CrSiS3 in R-3; r2SCAN+rVV10; avg. Bader vol. (Cr): 9.9 Å^3; avg. Bader vol. (Si): 6.7 Å^3; avg. Bader vol. (S): 25.5 Å^3
orthorhombic SrLaAuSe₃ in Pnma, No. 62; r2SCAN+rVV10; avg. Bader vol. (Sr): 19.6 Å^3; avg. Bader vol. (La): 21.1 Å^3; avg. Bader vol. (Au): 24.3 Å^3; avg. Bader vol. (Se): 32.0 Å^3
tetragonal Ag₄Zn₄In in I4/mmm, No. 139; r2SCAN; avg. Bader vol. (Ag): 17.9 Å^3; avg. Bader vol. (Zn): 14.4 Å^3; avg. Bader vol. (In): 19.0 Å^3
monoclinic La₅Ge₅Si₂ in C2/m, No. 12; r2SCAN; avg. Bader vol. (La): 23.7 Å^3; avg. Bader vol. (Ge): 27.8 Å^3; avg. Bader vol. (Si): 21.5 Å^3
Ta7Ir6B8 in P6/m; r2SCAN; avg. Bader vol. (Ta): 11.7 Å^3; avg. Bader vol. (Ir): 16.8 Å^3; avg. Bader vol. (B): 8.4 Å^3
triclinic C₂₂H₃₆N₄O₁₂ in P1̄, No. 2; r2SCAN+rVV10; avg. Bader vol. (C): 8.4 Å^3; avg. Bader vol. (H): 5.0 Å^3; avg. Bader vol. (O): 17.4 Å^3; avg. Bader vol. (N): 9.8 Å^3
monoclinic C₁₁H₁₇NO in C2, No. 5; r2SCAN+rVV10; avg. Bader vol. (C): 9.9 Å^3; avg. Bader vol. (H): 6.4 Å^3; avg. Bader vol. (O): 15.7 Å^3; avg. Bader vol. (N): 9.6 Å^3
NbWMo in I4mm; r2SCAN; avg. Bader vol. (Nb): 14.5 Å^3; avg. Bader vol. (W): 18.3 Å^3; avg. Bader vol. (Mo): 16.6 Å^3
orthorhombic Mn₅Fe₅Si₆ in Amm2, No. 38; r2SCAN; avg. Bader vol. (Mn): 11.5 Å^3; avg. Bader vol. (Fe): 10.9 Å^3; avg. Bader vol. (Si): 13.3 Å^3
tetragonal TiTa₃ in P4/mmm, No. 123; r2SCAN; avg. Bader vol. (Ti): 11.4 Å^3; avg. Bader vol. (Ta): 20.0 Å^3
monoclinic InGa₄Al in C2/m, No. 12; r2SCAN; avg. Bader vol. (In): 24.1 Å^3; avg. Bader vol. (Ga): 21.3 Å^3; avg. Bader vol. (Al): 14.7 Å^3
tetragonal Ir₂ZnGe in P4/mmm, No. 123; r2SCAN; avg. Bader vol. (Ir): 17.3 Å^3; avg. Bader vol. (Zn): 9.3 Å^3; avg. Bader vol. (Ge): 11.3 Å^3
tetragonal HfCr₂Pt₉ in P4/mmm, No. 123; r2SCAN; avg. Bader vol. (Hf): 11.1 Å^3; avg. Bader vol. (Cr): 9.7 Å^3; avg. Bader vol. (Pt): 17.0 Å^3
Cu3Mn2O8 in P-1; r2SCAN+U; avg. Bader vol. (Cu): 10.3 Å^3; avg. Bader vol. (Mn): 7.4 Å^3; avg. Bader vol. (O): 13.1 Å^3
triclinic Ni₈Rh₆Pt in P1̄, No. 2; r2SCAN; avg. Bader vol. (Ni): 10.6 Å^3; avg. Bader vol. (Rh): 14.3 Å^3; avg. Bader vol. (Pt): 16.1 Å^3
tetragonal Sc₃In₂Al in P4/mmm, No. 123; r2SCAN; avg. Bader vol. (Sc): 13.5 Å^3; avg. Bader vol. (In): 30.0 Å^3; avg. Bader vol. (Al): 27.4 Å^3
tetragonal Nb₈Fe₂PdSb₄ in I4̄2m, No. 121; r2SCAN; avg. Bader vol. (Nb): 16.1 Å^3; avg. Bader vol. (Fe): 13.8 Å^3; avg. Bader vol. (Pd): 20.4 Å^3; avg. Bader vol. (Sb): 24.7 Å^3
orthorhombic CaAlAs in Cmcm, No. 63; r2SCAN; avg. Bader vol. (Ca): 14.5 Å^3; avg. Bader vol. (Al): 18.6 Å^3; avg. Bader vol. (As): 39.4 Å^3
trigonal Ta₃Mn₈Al in P3m1, No. 156; r2SCAN; avg. Bader vol. (Ta): 16.0 Å^3; avg. Bader vol. (Mn): 13.2 Å^3; avg. Bader vol. (Al): 10.9 Å^3
tetragonal Fe₄Pt₅ in I4/mmm, No. 139; r2SCAN; avg. Bader vol. (Fe): 10.8 Å^3; avg. Bader vol. (Pt): 16.9 Å^3
hexagonal SrLaPd₂P₂ in P6₃/mmc, No. 194; r2SCAN; avg. Bader vol. (Sr): 18.4 Å^3; avg. Bader vol. (La): 20.9 Å^3; avg. Bader vol. (Pd): 22.0 Å^3; avg. Bader vol. (P): 23.2 Å^3
cubic CoSbSe in P2₁3, No. 198; r2SCAN; avg. Bader vol. (Co): 12.2 Å^3; avg. Bader vol. (Sb): 21.1 Å^3; avg. Bader vol. (Se): 20.9 Å^3
orthorhombic RhIn₂Sn in Cmcm, No. 63; r2SCAN; avg. Bader vol. (Rh): 20.4 Å^3; avg. Bader vol. (In): 20.5 Å^3; avg. Bader vol. (Sn): 22.7 Å^3
Ti3V2Ga6 in Pmmn; r2SCAN; avg. Bader vol. (Ti): 11.4 Å^3; avg. Bader vol. (V): 12.4 Å^3; avg. Bader vol. (Ga): 18.5 Å^3